First-principles data

O(2×2)/Ru(0001) surface with hcp-site O at 1/4 ML coverage, surface Ru atom (bonded to 9 Ru, and to N of the adsorbate; 1.1 Å below the adsorbate-free surface's top heavy atom; one of 2 alike) beside intact adsorbed SiH2(NMe2)2, θ = 0.99 nm⁻²; r2SCAN on r2SCAN+rVV10 geometries (remark: at best metastable, as a reacted form is lower; a bond of the surface opens); Bader charge of Ru (ground state): 0.17 e; Bader charge of Ru (with the core hole, counting its charge): -0.13 e; range of the initial-state Ru 3d5/2 shifts over the like atoms (highest less lowest): 0.18 eV